First-principles data

AgBS$_{2}$ (R3c) was studied in PBEsol, where its k at 193 nm equals 1.362 and its directionally averaged long-wavelength refractive index equals 2.454.

A neutral Na vacancy in NaCeSe2 (R-3m) (28-atom cell, from the pure elements) was studied in PBEsol, where its ΔE$_{f}$ equals 1.47 eV.